compound & case & method & remark & net Bader charge on the Hf atom [e] & sum of the Bader charges of the ligands [e] & outward atomic displacement of Hf [Å] & minimum bond length of the Hf atom to the surface [Å] & remaining back-bond count of the Hf atom to the surface \\
\hline
chlorine-terminated m-HfO2(-111) with a Cl surface density of 9.2 nm⁻² & top Hf atom (originally bonded to 4 O and 3 Cl) carrying 4 Br (the surface has 4 Cl fewer), 1.31 nm² cell & r2SCAN+rVV10 & includes the strain of a crowded layer & 2.37 & -2.33 & 2.76 & 2.09 & 2 \\